Computed values

bixbyite In2O3 (space group Ia-3), Mn on In's site, on the In site with 6 O neighbours at a mean 2.18 Å, net spin 3 μB at charge +1 and 4 μB at charge 0, in a metastable form at charge 0; r2SCAN (remark: one charge would lose its carrier to a band; such barriers missed their lab check, and real ones can be far lower); classical activation energy for electron capture at charge +1, from the CC diagram: 0.36 eV
vapor-phase conversion of TaHI₄ and SiH₄ into TaH₂I₃ and SiH₃I by exchange of ligands; ωB97X-D3(BJ); ΔS‡(298 K, 1 bar) relative to separated reactants on the singlet surface: -147.4 J/(mol K); zero-point energy of the singlet transition state relative to the separated reactants: 6.1 kJ/mol
reaction ZrI₄* + AlCl₃* → AlCl₃I* + ZrI₃* on Al-terminated D023-ZrAl₃(110); harmonic transition-state theory on r2SCAN+rVV10//rev-vdW-DF2 (remark: the same calculation in rev-vdW-DF2 missed its lab check on barriers); log10 k_fwd (s⁻¹ per site, unit coverages) at 200 °C: -9.6; log10 k_fwd (s⁻¹ per site, unit coverages) at 300 °C: -5.8; log10 k_fwd (s⁻¹ per site, unit coverages) at 400 °C: -3.1; log10 k_b (s⁻¹ per site, unit coverages) at 300 °C: 5.0
AlSb:Be (F-43m, [Be] = 1.1×10²¹ cm⁻³, 6.25% of the Al sublattice), periodically arranged neutral impurities, cell dimensions from r2SCAN+rVV10 for the undoped crystal, no spin-orbit interaction; LAK on r2SCAN geometries (remark: not checked against measurements); carrier group velocity at the Fermi surface divided by that of the pristine host band, corrected for the array's zone folding: 1.01; unfolded-band spectral weight at k_F: 96 %; contribution of beryllium orbitals to the band on the Fermi surface (FS): 1.9 %; band weight on replaced host atom (undoped, at FS): 1.0 %
amorphous ZrSiO4, one Kr atom, at one cell's bottleneck, in a ring of 5 Zr, 4 Si and 9 O atoms, centred 1.84 Å from the nearest atom of the undisturbed glass, closest contact Kr to O 2.63 Å; r2SCAN on r2SCAN+rVV10 geometries (remark: not checked against measurements; a learned potential made the glass; bonds of the glass change); energy barrier for permeation from the gas phase to the highest saddle point on the most favourable path through the glass: 2.53 eV; migration barrier from the lowest-energy site to the highest saddle point on the most favorable path through the glass: 1.66 eV
baddeleyite-type hafnium oxide, nearest-neighbor Y(Hf)–W(Hf) pair, ground-state configuration in each charge state; HSE06 (remark: not checked against measurements); change in defect formation energy at -1.5% volumetric strain under hydrostatic deformation, charge state +1, Fermi level at the VBM: 9 meV; change in defect formation energy at +1.5% volumetric strain under hydrostatic deformation, charge state +1, Fermi level at the VBM: -40 meV; change in defect formation energy at -2% biaxial strain in the (001) plane for charge state +1, with the Fermi level at the VBM: -85 meV; change in defect formation energy at +2% biaxial strain in the (001) plane for charge state +1, with the Fermi level at the VBM: -64 meV; formation energy relative to the unstrained crystal at -1% strain under [100] uniaxial stress, charge +1, Fermi energy at the valence band edge: -24 meV; formation energy relative to the unstrained crystal at +1% strain under [100] uniaxial stress, charge +1, Fermi energy at the valence band edge: 17 meV
Mo(PhEt)2 adsorbed on Mo(110) precovered with 9.1 H per nm², 1.75 nm² cell, PhEt: ethylbenzene; optB88-vdW//rev-vdW-DF2 (remark: the same calculation in rev-vdW-DF2 missed its lab check on clean surfaces); ΔE_ads relative to the clean surface (positive = weaker adsorption): 0.25 eV
pseudomorphic Al0.25Ga0.75N on GaN(0001), N atom (bonded to 4 Ga at 1.95 to 2.00 Å; 3.1 Å from the defect's centre; 6.2 Å into the GaN from the interface at the N face (000-1) of GaN) at an N vacancy (charge 0; spin moment 1 μB; 6.2 Å into the GaN from the interface at the N face (000-1) of GaN) in a stack; r2SCAN ΔSCF on HSE06 geometries (remark: atoms' shifts narrowly missed their lab check; one small model of the interface; the alloy is an ordered stand-in; the mean of any spin-split line); ΔBE (N 1s, same atom, with defect minus without): 0.00 eV
bare β-Ga2O3(010), ordered monolayer of the alcohol C10H5F17O (R-OH → RO* + H*, R = 1H,1H,2H,2H-perfluorodecyl, H* on a surface anion), 1.46 molecules per nm², 1 per cell; rev-vdW-DF2 (remark: this kind of calculation missed its lab check; such tilts were far too large; includes a rearrangement of the surface); chain tilt angle from the surface normal: 76 °
silanol-terminated SiO₂(101) in the α-cristobalite structure, α_OH = 4.9 OH/nm² (single silanols only), reaction O-VOCl2* + H → O-VOCl* + HCl (ligand's removal by a hydrogen atom; following O-H* + VOCl3 → O-VOCl2* + HCl; the grafted V is bonded to one O of the surface), surface supercell of 1.63 nm²; r2SCAN+rVV10 (remark: not checked against measurements); transition-state energy relative to the adsorbed state: 0.02 eV; transition-state energy relative to the separated reactants: -0.02 eV; reverse reaction barrier relative to the adsorbed product state: 1.78 eV; energetic span δE, max(E_j − E_i) with state j after state i, desorption included: 0.39 eV
single Pt adatom on monolayer h-BN under 1.5% of biaxial tension; PBEsol (remark: the same calculation in r2SCAN+rVV10 missed its lab check on metal adatoms); adsorption energy relative to the free atom (negative = bound): -2.214 eV
bare (100)-oriented copper surface, Cl atom (in ClH2Si; bonded to Si, and to Cu of the surface) of reacted SiH2Cl2 (split into ClH2Si (on Cu) and Cl (on Cu)), θ = 0.99 nm⁻²; r2SCAN ΔSCF on r2SCAN+rVV10 geometries (remark: its lab check passed, but had no case like this; other products may be lower); Cl 2p3/2 core-level binding energy relative to E_F (calibrated against one experimental peak): 199.24 eV
amorphous oxide of Ga and Zn in the atomic ratio 5:1, O atom (bonded to 2 Ga and 1 Zn; 2.96 Å from the defect) at an O vacancy holding two H (charge +2; as one H on metal and a hydroxyl; the missing O was bonded to 3 Ga; nearest metals Ga at 1.6 Å, Ga at 2.6 Å, Ga at 3.0 Å, Ga at 3.3 Å and Ga at 3.3 Å); LAK on r2SCAN geometries (remark: such values missed their lab check; a learned potential made the glass; the sign means little, as η is near 1); ¹⁷O QCC (C_Q): 5.27 MHz
the first intermediate in the aqueous cleavage of the Ge-S bond of Ge(OH)3-SGeH3 (a cluster model of sulfur-passivated germanium) by HF, 3 further explicit waters, etchant at 1 mol/L, associative path; at this point: adduct; B3LYP-D4/C-PCM; r(Ge–S_leaving): 2.238 Å; new-bond length d(Ge–F): 1.897 Å; angle between the newly formed bond and the leaving-group bond: 94 °
S-doped cubic BN (F-43m) with 6.25% of the N sites substituted (5.3×10²¹ cm⁻³), without spin-orbit coupling, periodic arrangement of neutral dopant atoms, undoped bulk r2SCAN cell dimensions; LAK on r2SCAN geometries (remark: not checked against measurements); valence-band shift ΔE_v relative to the undoped crystal, aligned at the host cores: 0.058 eV; fraction of spectral weight preserved at the valence band edge: 96 %; S character of the VBM: 8.4 %; change in CBM energy due to doping, with the host atom cores as reference: -0.495 eV; spectral weight retained by the conduction band edge: 98 %; S share of the CB edge: 13 %
one N2 molecule on free-standing graphene with a 16-atom hole (four rings, fused as in pyrene) whose 10 rim atoms are replaced by O; RPBE-D3(0) on r2SCAN+rVV10 geometries (remark: r2SCAN+rVV10 missed its lab check on the few such cases measured); E_ad at the equilibrium physisorption distance (negative means bound): -0.117 eV
Ni2Al3 (space group P-3m1), dissolved Sc, rich limits set by the pure elements or spontaneous vacancies, ignoring other compounds; RPBE on r2SCAN geometries (remark: the same calculation in r2SCAN missed its lab check; may not be converged with the cell's size; this route is in doubt); Ni-rich equilibrium activation enthalpy of diffusion via V_Ni, with its most stable site as the zero of energy: 6.17 eV; equilibrium activation energy Q for diffusion via Ni vacancies in the Al-rich limit, measured from its lowest-energy site: 2.21 eV
BiSbTe₃ (space group P2/m, No. 10), Crᵢ, ordered phase of the alloy; r2SCAN+rVV10 (remark: a lower state may be missing); number of unpaired electrons per defect of charge +2: 4; number of unpaired electrons per defect of charge +1: 5; on-site magnetic moment of Cr in the +2 charge state, integrated over the PAW sphere: 3.44 μB; on-site magnetic moment of Cr in the +1 charge state, integrated over the PAW sphere: 3.64 μB
HCl attack on a Ge(OH)-OGeOH cluster representing GeO with Ge–O bond rupture in aqueous medium, 3 additional explicit water molecules, 1 M preassociated etchant, associative pathway; ωB97M-V/C-PCM//B3LYP-D4 (remark: this method missed its lab check); ΔG(INT1, adduct) at 25 °C relative to separated reactants: -31.0 kJ/mol; ΔG(separated reactants → TS2) at 25 °C (H transfer): -12.6 kJ/mol; Gibbs free energy of the second intermediate (adduct) relative to the separated reactants at 25 °C: -18.9 kJ/mol; ΔG‡ for H transfer via TS3 measured from the separated reactants at 25 °C: -6.6 kJ/mol; free energy of adduct intermediate IM3 with respect to the isolated reactants at 25 °C: -24.9 kJ/mol; Gibbs energy of the fourth transition state relative to the separated reactants (Ge-Cl forms and Ge-O breaks, 25 °C): -16.3 kJ/mol
4H-silicon carbide, nearest-neighbor Sc(Si)–Be(Si) pair, 4H polytype, charge -2, spin 1/2, on the hexagonal site of Si and the quasi-cubic site of Si, about Cs symmetry, nucleus: Si with 4 C at 1.83 to 1.90 Å, 1.83 Å from the atom with the most spin, mean of 2 alike; r2SCAN on HSE06 geometries (remark: the isotropic part lacks core polarization); ²⁹Si isotropic hyperfine coupling constant: 29.3 MHz; b(²⁹Si) (A∥ = a + 2b): 0.36 MHz
single Ga atom on Se-deficient freestanding monolayer 1T-HfSe₂, with a closest pair of Se atoms removed from the top and bottom surfaces, activated state for permeation through the membrane; r2SCAN+rVV10 (remark: the spin state depends on the k-mesh); Hirshfeld atomic spin moment, Ga: 0.33 μB; total magnetization: 1 μB
Ru(101̄1) with one top-layer Ru atom replaced by I, I moves off-site on relaxation; BEEF-vdW on rescaled rev-vdW-DF2 geometries (remark: the same calculation in rev-vdW-DF2 missed its lab check on pure metals; metastable, as the impurity lies lower away from the site); E_sub (I from HI(g) − ½H₂(g), Ru to Ru(s)): -1.37 eV; impurity segregation energy, E(this site) − E(same site type 4.4 Å deep): -4.96 eV
rhodium silicide (RhSi) (space group P2₁3, No. 198), free-standing 1.3 nm diameter [111] nanowire, 84 atoms per unit cell, composition Rh₄₂Si₄₂; r2SCAN (remark: partly reconstructed from the ideal cut); mean bond-length relaxation (d_relaxed − d_ideal)/d_ideal from the ideal cut: -0.7 %; max. NW cross-sectional width (nucleus to nucleus): 12.5 Å
model 2 of an F-containing O vacancy near the interface of SiO₂ on Si(001), located in Si, interface 1 at a distance of 0.8 Å; r2SCAN (remark: one site in one model; shallow levels aren't counted; the passivant doesn't stay bonded at the defect); q(E_F = E_VBM), Si: 1 e; q at E_F = E_CBM of Si: -1 e